Crystal & Space group & Case & Functional & Remark & Net p spin on the atom (in its PAW sphere) [electrons] \\
\hline
theta-Al$_{2}$O$_{3}$ & C2/m, monoclinic & Mg$_{\mathrm{Al}}$-F$_{\mathrm{O}}$, charge +1, spin 1/2, on the O site with 3 Al at a mean 1.83 Å and the Al site with 6 O at a mean 1.93 Å, about C1 symmetry, nucleus: O with 2 Al at 1.73 Å and 1 Mg at 1.93 Å, 2.82 Å from the atom with the most spin & HSE06 & HSE06, which gave the structure, may spread the hole too far & 0.025 \\
monoclinic HfO$_{2}$ & P2$_{1}$/c, monoclinic & N$_{\mathrm{i}}$-Si$_{\mathrm{Hf}}$, charge +2, spin 1/2, about C1 symmetry, nucleus: O with 1 N at 1.30 Å and 2 Hf at 2.18 to 2.41 Å, 1.3 Å from the atom with the most spin & HSE06 & - & 0.156 \\